{"formula": "(Y, W) co-doped monoclinic HfO2 (P21/c) with 6.25% Y and 3.12% W on the cation sites", "case": "stress-free, one quasi-random Hf29Y2WO64 cell", "xc": "r2SCAN", "remark": "not checked against measurements", "shortest pseudocubic lattice parameter [Å]": 5.128, "intermediate pseudocubic lattice parameter [Å]": 5.193, "longest pseudocubic lattice constant [Å]": 5.309}
{"formula": "polar orthorhombic Hf0.5Zr0.5O2 (space group 29) with cation-site Mg at 6.25% and compensating O vacancies on 3.12% of the O sublattice", "case": "clamped to the polar phase's (001) plane at -2% biaxial strain, in its own lowest orientation, one quasi-random Hf15Zr15Mg2O62 cell", "xc": "r²SCAN+rVV10", "remark": "not checked against measurements", "shortest pseudocubic lattice parameter [Å]": 4.944, "intermediate pseudocubic lattice parameter [Å]": 5.116, "longest pseudocubic lattice constant [Å]": 5.253}
{"formula": "(Ca, W) co-doped monoclinic Hf0.5Zr0.5O2 (P21/c) with 3.12% Ca and 3.12% W on the cation sites", "case": "stress-free, one quasi-random Hf15Zr15CaWO64 cell", "xc": "r2SCAN", "remark": "not checked against measurements", "shortest pseudocubic lattice parameter [Å]": 5.139, "intermediate pseudocubic lattice parameter [Å]": 5.205, "longest pseudocubic lattice constant [Å]": 5.311}
{"formula": "polar orthorhombic HfO2 (space group 29) with cation-site Ca at 6.25% and compensating O vacancies on 3.12% of the O sublattice", "case": "clamped to the polar phase's (001) plane at 0% biaxial strain, in its own lowest orientation, one quasi-random Hf30Ca2O62 cell", "xc": "r2SCAN", "remark": "not checked against measurements", "shortest pseudocubic lattice parameter [Å]": 5.034, "intermediate pseudocubic lattice parameter [Å]": 5.100, "longest pseudocubic lattice constant [Å]": 5.257}
{"formula": "antipolar orthorhombic (Pbca) ZrO2 with Sn on 6.25% of the cation sites", "case": "clamped to the polar phase's (001) plane at -2% biaxial strain, in its own lowest orientation, one quasi-random Zr30Sn2O64 cell", "xc": "r2SCAN", "remark": "not checked against measurements", "shortest pseudocubic lattice parameter [Å]": 4.966, "intermediate pseudocubic lattice parameter [Å]": 5.191, "longest pseudocubic lattice constant [Å]": 5.267}
{"formula": "polar orthorhombic (Pca21) Hf0.5Zr0.5O2 with Lu on 6.25% of the cation sites and compensating vacancies on 1.56% of the O sites", "case": "clamped to the polar phase's (111) plane at -2% biaxial strain, in its own lowest orientation, one quasi-random Hf15Zr15Lu2O63 cell", "xc": "LDA", "remark": "not checked against measurements", "shortest pseudocubic lattice parameter [Å]": 4.981, "intermediate pseudocubic lattice parameter [Å]": 5.009, "longest pseudocubic lattice constant [Å]": 5.153}
{"formula": "vacancy-compensated Ba-doped Hf0.5Zr0.5O2 in the antipolar Pbca structure, 3.12% Ba on cation sites, 1.56% V_O on O sites", "case": "clamped to the polar phase's (001) plane at -2% biaxial strain, in its own lowest orientation, one quasi-random Zr16Hf15BaO63 cell", "xc": "PBEsol", "remark": "not checked against measurements", "shortest pseudocubic lattice parameter [Å]": 4.936, "intermediate pseudocubic lattice parameter [Å]": 5.157, "longest pseudocubic lattice constant [Å]": 5.265}
{"formula": "Mg-W co-doped Pbcn Hf0.5Zr0.5O2 (6.25 cat.% Mg, 6.25 cat.% W)", "case": "stress-free, one quasi-random Hf14Zr14Mg2W2O64 cell", "xc": "r2SCAN", "remark": "not checked against measurements", "shortest pseudocubic lattice parameter [Å]": 4.915, "intermediate pseudocubic lattice parameter [Å]": 5.213, "longest pseudocubic lattice constant [Å]": 5.726}